According to SevenNet-0 (machine-learned potential), FeZn3C4 in #71 (P = 12 GPa) (remark: doubtful: it relaxed to a cell whose proportions differ from the given one's by over 8%) has an average volume per atom of 9.2 Å^3/atom.

According to PBEsol, PbNb2O6 in #146 (+1% biaxial strain parallel to (0001), zero out-of-plane strain) has a hole effective mass (harmonic mean over directions) of 2.480 m0.

According to optB88-vdW, HfS2 in Fm-3m has an average volume per atom of 20.1 Å^3/atom.

At the PBEsol level, a two-dimensional crystal of HfTaSe2Te2 (+2% uniaxial strain along the shortest lattice vector) (remark: doubtful) shows an electron work function of 4.43 eV.

At the HSE06@PBE level, SnSi2O6 in #21 (+4.5% biaxial strain parallel to (001), zero out-of-plane strain) shows a calculated Eg^dir of 4.748 eV.

At the HSE06 level, hexagonal CdS ((0001) biaxial strain, ε = +0.75%) shows a calculated band gap of 2.13 eV. In the lab, unstrained CdS (greenockite, P63mc) shows a band gap of 2.4 eV.

According to r2SCAN, PbZrO3 in #38 ((010) biaxial strain, ε = -0.8%) has a longest Zr–neighbour distance in the first coordination sphere of 2.215 Å and a strain component in the direction normal to (010) of 0.617 %.

According to LDA (VWN), In6TeO12 in #148 has a calculated Eg^dir of 1.101 eV.